At the ωB97M-V/SMD//B3LYP-D4 level, the aqueous cleavage of the Si-O bond of Si(CH2Cl)(CH3)2-OSiH3 (a cluster model of a silylated oxide or low-k film) by water (helped by H3PO4) (3 further explicit waters, etchant at 1 mol/L, direct path with no adduct) (remark: this method missed its lab check) shows a gas-phase electronic component of the free-energy barrier at 25 °C of 82.4 kJ mol⁻¹, a solvation part of ΔG_act (continuum model, T = 25 °C) of -33.0 kJ mol⁻¹, a zero-point vibrational energy (ZPVE) contribution to the Gibbs energy of activation at 25 °C of -0.6 kJ mol⁻¹, a ΔH‡_thermal (25 °C, excl. ZPE) of 1.5 kJ mol⁻¹ and a -TΔS term in the Gibbs free energy barrier at 25 °C of 53.3 kJ mol⁻¹. At the LAK on r²SCAN geometries level, an O atom (neighbours Ga at 1.96 Å (which has 3 O), Ga at 2.04 Å (5 O), In at 2.16 Å (5 O), Zn at 2.32 Å (5 O), Zn at 2.47 Å (4 O); 2.73 Å from the defect) at an O vacancy holding one H (charge 0; as H on metal; the missing O was bonded to 3 In and 1 Zn; nearest metals Zn at 1.8 Å, In at 2.2 Å, In at 2.4 Å, In at 2.6 Å and Zn at 3.0 Å) in InGaZnO4 in the amorphous phase (remark: a learned potential made the glass; it may ionize in a larger cell; this form is never the stable one in HSE06) shows a s-channel spin population in the atom's projector augmented-wave sphere of 0.009 electrons and a p-electron spin moment of the atom within its PAW sphere of 0.049 electrons. According to HSE06-D3(BJ)//r²SCAN+rVV10, the reaction Ge2H5* + H* → GeH2* + GeH4(g) (elimination from an adsorbed fragment; the group's GeH3 leaves with the other site's H, and its Ge atom bonds to that site) at two bonded surface atoms (Si-Ge2H5 and Si-H) on otherwise H-covered Si(110) (1.25 nm² cell) (remark: its k-points omit Γ, so the gap may be too wide) has a theoretical gap between the highest occupied and lowest unoccupied levels of the unreacted thin slab (surface states included) of 2.49 eV, a vacuum-aligned highest occupied eigenvalue of the initial slab of -5.57 eV, a slab LUMO energy relative to vacuum before the reaction step of -3.07 eV, a theoretical energy gap of the reacted thin slab including surface states once any gaseous product has left of 2.35 eV, a highest occupied level of the slab relative to the vacuum level after the reaction and removal of any gaseous product of -5.33 eV and an energy of the slab's lowest unoccupied state relative to the vacuum level after reaction and removal of any gas-phase product of -2.97 eV. At the rev-vdW-DF2 level, conversion of surface-bound cyclo[C(CHC)CH(O)CHCHCH] to cyclo[C(CHC)CH(O)CHCCH] by O adatoms, with OH* as co-product, on Rh(100) shows a breaking C-H bond distance at the TS of 1.42 Å, a TS H···O distance (bond formation) of 1.26 Å, a ν_imag of the transition state (magnitude, slab frozen) of 1592 cm⁻¹, a total net Bader charge of the adsorbed species in the TS geometry of -1.60 e and a ZPE correction to the forward barrier of -0.14 eV. At the r²SCAN on HSE06 geometries level, an oxygen self-interstitial adjacent to a zirconium dopant on a hafnium site in hafnium oxide (space group Pca2_1) (charge -1, spin 1/2, about C1 symmetry, nucleus: O with 1 O at 2.00 Å and 4 Hf at 2.07 to 2.88 Å, part of the defect and with the most spin) (remark: this charge is never the stable one; the electron may be partly the host's own; in a test radical the isotropic part was over 25% off the all-electron value) shows a ¹⁷O A_iso of -90.9 MHz and an axial component of the ¹⁷O hyperfine tensor, (A∥ − A_iso)/2 of -86.3 MHz. At the r2SCAN level, an O atom (bonded to 2 In and 1 Ga; 3.82 Å from the defect) at interstitial H (charge -1; as a hydroxyl; nearest metals Ga at 2.4 Å, Ga at 2.6 Å, Ga at 2.6 Å, In at 2.7 Å and In at 3.4 Å) in amorphous indium gallium oxide with an atomic In:Ga ratio of 1:1 (remark: not checked against measurements; a learned potential made the glass; metals trap two of the electrons, and in HSE06 such forms are almost never as stable as charge +1; without the cell's charged background, about 0.2 eV higher per unit of positive charge; with the core hole its sign may differ) shows an initial-state oxygen 1s core-electron binding energy minus its mean value in the film without defects of 0.01 eV and an initial-state O 1s core-level binding energy shift relative to the same atom in the defect-free structure of 0.12 eV. According to HSE06 on r²SCAN geometries, N-site-doped GaN (P63mc, [Bi]/([Bi]+[N]) = 2.78%, N_Bi = 1.2×10²¹ cm⁻³) (regularly spaced neutral dopants, constrained to the pristine r2SCAN cell, no SO coupling) (remark: not checked against measurements) has a no. of free carriers per dopant (host conduction or valence band) of 0.00 and a theoretical host bandgap before doping of 3.199 eV. At the LAK on r²SCAN geometries level, an O atom (bonded to 3 Ga at 1.80 to 2.20 Å) in amorphous indium gallium oxide with an atomic In:Ga ratio of 1:2 (non-defective cell, melt-quench realization 4) (remark: such values missed their lab check; a learned potential made the glass) shows a ¹⁷O quadrupolar coupling constant C_Q of -3.90 MHz. According to r²SCAN on r²SCAN+rVV10 geometries, the reaction Ge-Ge + HF → Ge-F + H-Ge of one molecule with one Ge-Ge bond in GeSe glass (breaking one 2.59 Å bond picked to give a low-energy transition state, where the target Ge bonds to 2 Se and 1 Ge and the outgoing Ge to 3 Se and 1 Ge, making angles of 107°, 116° and 122° with the bond being broken) (remark: the same calculation in r2SCAN+rVV10 missed its lab check on reaction energies; a learned potential made the glass) has a net reaction energy E_rxn (reference: molecule in vacuum and empty glass matrix, negative values favorable) of -0.13 eV. According to ωB97M-V/C-PCM//B3LYP-D4, the aqueous cleavage of the Si-O bond of Si(OH)3-OSi(CH3)3 (a cluster model of a silylated oxide or low-k film) by water (3 further explicit waters, in pure water, associative path) (remark: this method missed its lab check) has a ΔG‡ at 25 °C (maximum rise in G from the reactants or any prior minimum) of 107.3 kJ mol⁻¹ and a log10 of the Eyring rate constant per bond (s⁻¹) in pure water at 25 °C of -6.0. At the RPBE//rev-vdW-DF2 level, Ir(hfac)(CO)2* → Ir(CF3C(O)CC(CF3)O)(CO)2* + H* on Ir(211) at 7.7 O per nm² precoverage (1.82 nm² cell, hfac: hexafluoroacetylacetonate) (remark: the barrier may be far too high, as the path may not begin at the reactant's lowest pose) shows an energy of the activated complex relative to the reactant in the gas phase of 4.90 eV. According to PBEsol on rescaled r²SCAN geometries, a free-standing 0.96 nm diameter [111] nanowire of OsAl (space group Pm-3m) (28 atoms per repeat, as Al14Os14, 300 K, current along the wire) (remark: not checked against measurements; functionals differ widely on its moments) has a ballistic conductance at E − EF = -0.2 eV of 6.51 G₀, a ballistic conductance at E − EF = -0.1 eV of 6.83 G₀, a ballistic conductance at E − EF = +0.1 eV of 6.02 G₀ and a ballistic conductance at E − EF = +0.2 eV of 4.85 G₀. According to r²SCAN on HSE06 geometries, a silicon dopant on a hafnium site adjacent to a nitrogen dopant on an oxygen site in HZO (space group Pc) (polar orthorhombic phase, Hf and Zr in alternate (001) planes, charge +2, spin 1/2, on the O site with 2 Hf and 2 Zr at a mean 2.19 Å, about C1 symmetry, nucleus: O with 1 Hf at 2.05 Å and 2 Zr at 2.05 to 2.13 Å, 2.87 Å from the atom with the most spin) has an oxygen-17 quadrupole coupling constant (QCC) of 1.22 MHz and a local spin population from Voronoi analysis of 0.007 electrons. According to PBEsol on HSE06 geometries, Si on C's site (charge +1; spin moment 1 μB; 0.3 Å into the amorphous SiO2 from the interface; nearest its centre are Si at 0.0 Å, O at 1.6 Å and Si at 2.2 Å) in a stack of SiO2 layer on the 4H-SiC(1-100) surface (remark: atoms' shifts narrowly missed their lab check; one small model of the interface) has a defect-induced O 1s core-level binding-energy shift without final-state effects, for an individual atom 3.2 Å from the defect centre of 0.27 eV, a defect-induced initial-state C 1s binding-energy shift for one atom 3.2 Å from the defect center (lower-valued of 2 site types at that distance) of 0.44 eV, an initial-state C 1s BE shift due to the defect for the atom with the higher of 2 distinct values 3.2 Å from its center of 0.81 eV, a defect-induced ΔEB(C 1s) (initial state, averaged over 2 atoms 3.3 Å from the defect center) of 0.52 eV, a defect-induced O 1s core-level binding-energy shift without final-state effects, for an individual atom 3.3 Å from the defect centre of 0.58 eV and a defect-induced initial-state C 1s binding-energy shift for one atom 3.4 Å from the defect center (lower-valued of 2 site types at that distance) of 0.49 eV. According to r²SCAN+rVV10, Ba-doped antipolar orthorhombic Pbca ZrO2 with 6.25% Ba on the cation sites and 3.12% charge-compensating O vacancies on the O sites (εxx = εyy = -2% referred to the polar phase's (001) plane, this phase's own lowest-energy orientation, one SQS realization, Zr30Ba2O62) has an effective coordination number of barium of 7.1, an average first-shell bond length of Ba of 2.644 Å, an effective coordination number of zirconium of 6.5, an average first-shell bond length of Zr of 2.140 Å, an effective coordination number of oxygen of 3.2 and an average first-shell bond length of O of 2.140 Å. At the r2SCAN level, Au at the Cu(111)‖3C-SiC(111) coincidence interface, SiC being Si-terminated (solute on the most compressed Cu site, one per 0.72 nm², 13:9 cell match, 13.9° rotation, SiC strain -1.4% and -1.4%) (remark: not checked against measurements; an idealized interface, with no sites tried inside the SiC) shows a segregation energy from substitutional solution in bulk copper (negative when the solute is bound) of -0.02 eV.